DFT results

| compound | space group | functional | result |
|---|---|---|---|
| tetragonal Cu₂InBTe₄ | I4̄ | PET-MAD-S 1.6 (machine-learned potential) | G_VRH 28.27 GPa; VRH Young's modulus 72.74 GPa; elastic stiffness constant C11 80.93 GPa; elastic stiffness constant C12 43.07 GPa; elastic stiffness constant C13 45.11 GPa; elastic stiffness constant C33 82.95 GPa |
| hexagonal Sr₃BAsO₃ | P6₃/mmc | PET-OMAD-S+D3(BJ) (machine-learned potential) | G_VRH 42.07 GPa; VRH Young's modulus 102.6 GPa; elastic stiffness constant C11 148.3 GPa; elastic stiffness constant C12 38.65 GPa; elastic stiffness constant C13 28.09 GPa; elastic stiffness constant C33 84.60 GPa |
| orthorhombic MgRuSn | Pmmm | PET-OMat-S (machine-learned potential) | G_VRH 52.08 GPa; VRH Young's modulus 131.3 GPa; Poisson's ratio ν_H in the Hill approximation 0.260; isotropic aggregate V_P 4.971 km s⁻¹; speed of sound (shear waves, polycrystal) 2.830 km s⁻¹; Θ_D (elastic) 340.7 K |
| Cd5SSeTe3 | R3m | MACE-MPA-0 (machine-learned potential) | G_VRH 12.85 GPa; VRH Young's modulus 34.53 GPa; elastic stiffness constant C11 58.15 GPa; elastic stiffness constant C12 27.45 GPa; elastic stiffness constant C13 23.62 GPa; elastic stiffness constant C33 65.23 GPa |